Compound & Symmetry & Case & Method & net spin moment [μ_B/atom] \\
\hline
Pt₅CoFe₂ & P4/mmm, No. 123 & fixed Fe₂CoNi₅ cell & r2SCAN+rVV10 & 1.12 \\
Sn₂Fe & Fmmm, No. 69 & uniaxial strain ∥ [001]: +2% & WC & 0.00 \\
CeNi5 & P6/mmm & at 12 GPa, started as Imm2 & DFT (PBEsol) & 0.11 \\
SbVCl₄I₄ & Pmmm, No. 47 & strained +4.5% in shear between [100] and [001] & r2SCAN+rVV10 & 0.10 \\